At the an NMR calculation (GIPAW in PBEsol) level, YPtSb (F-43m) (element: Y) shows a largest span of ⁸⁹Y's shielding of 0 ppm.